Q: What does r2SCAN give for a Ga atom (bonded to 4 O and 1 H; to 4 O without the defect; 1.89 Å from the defect) at interstitial H (charge -1; as H on metal; nearest metals In at 1.8 Å, Ga at 1.9 Å, Ga at 2.6 Å, In at 2.7 Å and Ga at 3.2 Å) in non-crystalline In-Ga oxide of metal composition In:Ga = 1:2 (remark: not checked against measurements; a learned potential made the glass; usually not the lowest form at this charge; without the cell's charged background, about 0.2 eV higher per unit of positive charge; with the core hole its sign may differ)?
A: The initial-state ΔBE(Ga 1s) vs. the Ga mean in the defect-free film is 0.07 eV and the initial-state Ga 1s core-level shift (CLS) from the same atom's binding energy in the pristine structure is -0.07 eV.

Task: estimate the r2SCAN result for a Ga atom (bonded to 4 O; 2.57 Å from the defect) at interstitial H (charge -1; as a hydroxyl; nearest metals Ga at 2.3 Å, Ga at 2.6 Å, Ga at 2.7 Å, Zn at 3.0 Å and Ga at 3.2 Å) in non-crystalline Ga-Zn oxide of metal composition Ga:Zn = 5:1 (remark: not checked against measurements; a learned potential made the glass; metals trap two of the electrons; includes a lasting rearrangement of the glass; without the cell's charged background, about 0.2 eV higher per unit of positive charge; with the core hole its sign may differ).
Answer: initial-state ΔBE(Ga 1s) vs. the Ga mean in the defect-free film -0.26 eV and initial-state Ga 1s core-level shift (CLS) from the same atom's binding energy in the pristine structure -0.13 eV

Q: What does r2SCAN give for a Ga atom (bonded to 4 O; 3.88 Å from the defect) at an O vacancy (charge 0; the missing O was bonded to 1 In and 2 Ga; nearest metals Ga at 1.6 Å, In at 1.7 Å, Ga at 2.2 Å, Zn at 2.9 Å and In at 3.1 Å) in amorphous 2:3:1 indium-gallium-zinc oxide (remark: not checked against measurements; a learned potential made the glass; with the core hole its sign may differ)?
A: The initial-state ΔBE(Ga 1s) vs. the Ga mean in the defect-free film is 0.22 eV and the initial-state Ga 1s core-level shift (CLS) from the same atom's binding energy in the pristine structure is 0.01 eV.

Q: What does r2SCAN give for a Ga atom (bonded to 4 O; 2.79 Å from the defect) at interstitial H (charge -1; as H on metal; nearest metals Ga at 1.6 Å, Zn at 1.8 Å, Ga at 2.8 Å, Ga at 2.9 Å and In at 3.1 Å) in amorphous 1:4:1 indium-gallium-zinc oxide (remark: not checked against measurements; a learned potential made the glass; usually not the lowest form at this charge; includes a lasting rearrangement of the glass; without the cell's charged background, about 0.2 eV higher per unit of positive charge; with the core hole its sign may differ)?
A: The initial-state ΔBE(Ga 1s) vs. the Ga mean in the defect-free film is -0.15 eV and the initial-state Ga 1s core-level shift (CLS) from the same atom's binding energy in the pristine structure is 0.05 eV.

Q: What does r2SCAN give for a Ga atom (bonded to 5 O; 3.93 Å from the defect) at interstitial H (charge -1; as a hydroxyl; nearest metals Ga at 2.5 Å, Ga at 2.5 Å, Ga at 2.7 Å, Ga at 3.2 Å and Ga at 3.2 Å) in amorphous Ga<sub>2</sub>O<sub>3</sub> (remark: not checked against measurements; a learned potential made the glass; metals trap two of the electrons; without the cell's charged background, about 0.2 eV higher per unit of positive charge; with the core hole its sign may differ)?
A: The initial-state ΔBE(Ga 1s) vs. the Ga mean in the defect-free film is 0.13 eV and the initial-state Ga 1s core-level shift (CLS) from the same atom's binding energy in the pristine structure is 0.01 eV.

Task: estimate the r2SCAN result for a Ga atom (bonded to 5 O; 3.94 Å from the defect) at an O vacancy holding two H (charge +2; as one H on metal and a hydroxyl; the missing O was bonded to 2 Ga and 2 Zn; nearest metals Ga at 1.7 Å, Ga at 2.3 Å, Zn at 2.4 Å, Zn at 2.5 Å and Ga at 3.5 Å) in non-crystalline Ga-Zn oxide of metal composition Ga:Zn = 2:1 (remark: not checked against measurements; a learned potential made the glass; without the cell's charged background, about 0.2 eV higher per unit of positive charge; with the core hole its sign may differ).
Answer: initial-state ΔBE(Ga 1s) vs. the Ga mean in the defect-free film -0.06 eV and initial-state Ga 1s core-level shift (CLS) from the same atom's binding energy in the pristine structure 0.25 eV

Q: What does r2SCAN give for a Ga atom (bonded to 4 O; 3.70 Å from the defect) at interstitial H (charge -1; as H on metal; nearest metals Ga at 1.6 Å, Ga at 2.9 Å, In at 3.4 Å, In at 3.4 Å and Ga at 3.5 Å) in amorphous In-Ga oxide (In:Ga = 1:5) (remark: not checked against measurements; a learned potential made the glass; usually not the lowest form at this charge; without the cell's charged background, about 0.2 eV higher per unit of positive charge; with the core hole its sign may differ)?
A: The initial-state ΔBE(Ga 1s) vs. the Ga mean in the defect-free film is 0.30 eV and the initial-state Ga 1s core-level shift (CLS) from the same atom's binding energy in the pristine structure is -0.03 eV.